Computed values

With GGA-PBEsol, we obtain for magnesium beryllium nickel oxide (Mg5BeNiO8) [Immm] (remark: doubtful: the cell and its end members may not have kept one structure) an energy relative to the composition-weighted average of Mg6NiO8 and Be6NiO8 in their Fm-3m forms of 44.68 meV/atom.